First-principles data

* Ag4 Ca1 Ge2 S8 Sr1 [P222]: DFT-PBEsol enthalpy of formation -0.73 eV atom⁻¹
* Bi1 Sb3 Se8 [P1]: PET-MAD-S 1.6+D3(BJ) (machine-learned potential) enthalpy of formation -0.26 eV atom⁻¹